With DFT-HSE06, we obtain for TiZr2HfC2N2 in C2/m, #12 (remark: doubtful: it includes the strain energy of another functional's geometry) an energy of mixing from HfTi3C2N2 and HfZr3C2N2 in the R-3m structure of 42.70 meV/atom.